Within r²SCAN+rVV10, Ca6HfO8 (Fm-3m) is found to have a maximum directional lattice thermal conductivity at 300 K from the Boltzmann transport equation with r2SCAN of 8.48 W/(m·K). ZnV3O7 (Pnma) was studied in harmonic phonons in HSE06 (with PBEsol+U's Born charges), where its rms vibrational amplitude of oxygen along a single axis at 298 K with the HSE06 hybrid functional equals 0.095 Å and its phonon band centre ω_av of O at the HSE06 level equals 459 cm-1. Within r²SCAN+U, Ca2CoTaO6 (P21/m) (no spin) is found to have a formation enthalpy of -2.83 eV atom⁻¹. The (001) facet of Ag2CdSiTeS3 (Cm) was studied in r²SCAN+rVV10, where its surface energy γ equals 0.43 J/m2. Ta6Nb5Rh (Immm) was studied in DFT (r2SCAN), where its theoretical density equals 13.03 g cm⁻³, its formation energy ΔE_cp relative to the most competing phases equals 19 meV atom⁻¹, its cohesive energy per atom equals 7.23 eV atom⁻¹ and its electronic density of states at the Fermi level N(E_F) equals 0.93 per eV per atom. Within Boltzmann equation in the hybrid HSE06, InV3O8 (P1) is found to have an off-diagonal share of the lattice thermal conductivity at 300 K in an HSE06 BTE calculation of 12.05 % and an average fractional linewidth Γ/ω at T = 300 K from the HSE06 phonon BTE of 2.81 %. Within DFT (r2SCAN), the (02-21) facet of Mg2CoZn3 (R-3m) is found to have a surface energy γ of 1.25 J/m2. Ge8Te7Se (R3m) was studied in r²SCAN+rVV10, where its net spin moment equals 0.00 μB per atom.